DFT results

formula; space group; functional; surface formation energy [J m-2]
Sc2Mn3Ni (0001) surface; R-3m, rhombohedral; r2SCAN; 1.87